crystal, space group, system, functional, result
InS (indium monosulfide), P6_3/mmc, "freestanding sheet, 3L", HSE06@PBE, electron affinity 4.58 eV
(11-20) HfSiC2 surface, R3m, 11.5 Å thick film, PET-OMAD-S (machine-learned potential), surface energy 1.36 J/m²